When AlGaO2 (Cc) is calculated with vdW-DF2, the E$_{mix}$ (ref. GaO and AlO, both Imm2) is -76.18 meV/atom.